Computed values

third reaction intermediate for H₃PO₄-induced rupture of the Zr-O bond in a Zr(OH)₃-OZr(OH)₃ cluster representing ZrO₂, in aqueous solution, 2 further explicit waters, etchant at 1 mol/L, a path on which the metal first binds the new group; at this point: with the bond whole and a new group other than water on the metal by ωB97M-V/SMD//B3LYP-D4 => WBI of the Zr–O bond to the leaving group 0.46, charge of the central Zr in Knizia's intrinsic atomic orbital scheme 1.74 e, IAO partial charge of the leaving oxygen atom -0.83 e